crystal, symmetry, method, result
CsCoScCl6, "C2, no. 5", r2SCAN+U+rVV10, average Bader charge of Cs 0.90 e; average Bader charge of Co 1.29 e; average Bader charge of Sc 2.02 e; average Bader charge of Cl -0.70 e
C10H18CuN4O14P4, "P-1, no. 2", r2SCAN+rVV10, average Bader charge of N -1.35 e; average Bader charge of H 0.37 e; average Bader charge of Cu 1.28 e; average Bader charge of C 0.33 e; average Bader charge of P 3.63 e; average Bader charge of O -1.45 e
BaAgInSn2, "I-4m2, no. 119", r2SCAN, average Bader charge of Ba 1.30 e; average Bader charge of Ag -0.38 e; average Bader charge of In 0.03 e; average Bader charge of Sn -0.47 e
Ba3Sr6In, "P2_1/m, no. 11", r2SCAN, average Bader charge of Ba 0.00 e; average Bader charge of Sr 0.40 e; average Bader charge of In -2.35 e
Rb4La3AcTe8, "R-3m, no. 166", r2SCAN+rVV10, average Bader charge of Rb 0.78 e; average Bader charge of La 1.77 e; average Bader charge of Ac 1.91 e; average Bader charge of Te -1.30 e
TiNb12Al3, "Pmmm, no. 47", r2SCAN, average Bader charge of Ti 0.86 e; average Bader charge of Nb 0.00 e; average Bader charge of Al -0.29 e
La2CrRh3As4, "P-4m2, no. 115", r2SCAN, average Bader charge of La 1.58 e; average Bader charge of Cr 0.76 e; average Bader charge of Rh -0.58 e; average Bader charge of As -0.55 e
MnPd5In2, Fmmm, r2SCAN, average Bader charge of Mn 0.89 e; average Bader charge of Pd -0.44 e; average Bader charge of In 0.67 e
CuMnSnSe4, "Imma, no. 74", r2SCAN, average Bader charge of Cu 0.49 e; average Bader charge of Mn 1.19 e; average Bader charge of Sn 1.35 e; average Bader charge of Se -0.76 e
Y3Al2Si2, "Immm, no. 71", r2SCAN, average Bader charge of Y 1.53 e; average Bader charge of Si -2.50 e
Pd15In4Bi, "P4/mmm, no. 123", r2SCAN, average Bader charge of Pd -0.27 e; average Bader charge of In 0.85 e; average Bader charge of Bi 0.72 e
Ca2Ag3Zn4, "Fmmm, no. 69", r2SCAN, average Bader charge of Ca 1.37 e; average Bader charge of Ag -0.51 e; average Bader charge of Zn -0.31 e
C6H13O3P, P21/m, r2SCAN+rVV10, average Bader charge of C -0.09 e; average Bader charge of H 0.11 e; average Bader charge of P 3.63 e; average Bader charge of O -1.49 e
CoPd8Zn2, "C2/m, no. 12", r2SCAN, average Bader charge of Co 0.58 e; average Bader charge of Pd -0.21 e; average Bader charge of Zn 0.54 e
TaVSb4, "Cm, no. 8", r2SCAN, average Bader charge of Ta 0.96 e; average Bader charge of V 0.91 e; average Bader charge of Sb -0.47 e
InAl3N4, "Cm, no. 8", r2SCAN, average Bader charge of In 1.54 e; average Bader charge of Al 2.48 e; average Bader charge of N -2.24 e
Tl2SnF6, "P-3m1, no. 164", r2SCAN, average Bader charge of Tl 0.92 e; average Bader charge of Sn 2.81 e; average Bader charge of F -0.77 e
C16H21NO2, "P2_1, no. 4", r2SCAN+rVV10, average Bader charge of C 0.18 e; average Bader charge of H 0.03 e; average Bader charge of O -1.17 e; average Bader charge of N -1.25 e
SmZn2, Imma, r2SCAN, average Bader charge of Sm 1.41 e; average Bader charge of Zn -0.70 e
Co5RhIr4, "P-1, no. 2", r2SCAN, average Bader charge of Co 0.47 e; average Bader charge of Rh -0.27 e; average Bader charge of Ir -0.52 e
CuAuSe4, P21/m, r2SCAN, average Bader charge of Cu 0.43 e; average Bader charge of Au 0.16 e; average Bader charge of Se -0.15 e
SrIn2GeSi, "P3m1, no. 156", r2SCAN, average Bader charge of Sr 1.40 e; average Bader charge of In 0.36 e; average Bader charge of Ge -1.08 e; average Bader charge of Si -1.04 e
Hf3ZrMn8, "R3m, no. 160", r2SCAN, average Bader charge of Hf 1.18 e; average Bader charge of Zr 1.24 e; average Bader charge of Mn -0.60 e
HfGeSe3, "Pnma, no. 62", r2SCAN+rVV10, average Bader charge of Hf 2.08 e; average Bader charge of Ge 0.72 e; average Bader charge of Se -0.93 e
BaGdAgSe3, "Cmcm, no. 63", r2SCAN+rVV10, average Bader charge of Ag 0.12 e; average Bader charge of Ba 1.46 e; average Bader charge of Gd 1.85 e; average Bader charge of Se -1.15 e
YTiSi, "P4/nmm, no. 129", r2SCAN, average Bader charge of Y 1.52 e; average Bader charge of Ti 0.85 e; average Bader charge of Si -2.37 e
K4Ac3PaSe8, "R-3m, no. 166", r2SCAN+rVV10, average Bader charge of K 0.80 e; average Bader charge of Ac 1.96 e; average Bader charge of Pa 1.99 e; average Bader charge of Se -1.39 e
Hf5Mn4Pd, "P4/mmm, no. 123", r2SCAN, average Bader charge of Hf 1.10 e; average Bader charge of Mn -1.02 e; average Bader charge of Pd -1.41 e
Cu2GaSe2S, "Cc, no. 9", r2SCAN, average Bader charge of Cu 0.53 e; average Bader charge of Ga 1.11 e; average Bader charge of Se -0.67 e; average Bader charge of S -0.82 e
C6H11Cl2N3O10, P-1, r2SCAN+rVV10, average Bader charge of C 0.45 e; average Bader charge of H 0.41 e; average Bader charge of O -1.08 e; average Bader charge of N -1.02 e; average Bader charge of Cl 3.31 e
Hf2Pt9Sb, P4/mmm, r2SCAN, average Bader charge of Hf 2.01 e; average Bader charge of Pt -0.55 e; average Bader charge of Sb 0.90 e
PbAsO2Cl, "P2_12_12_1, no. 19", r2SCAN, average Bader charge of Pb 1.42 e; average Bader charge of As 1.78 e; average Bader charge of O -1.24 e; average Bader charge of Cl -0.72 e